| Compound | Symmetry | Functional | Remark | Maximum zone-center phonon frequency (no LO-TO splitting) [1/cm] |
|---|---|---|---|---|
| Li9NS3 | Pm-3m | DFT (r2SCAN) | without LO-TO splitting | 592 |
| Ba2CaSe4Sn | P2/m | r2SCAN+rVV10 | without LO-TO splitting | 191 |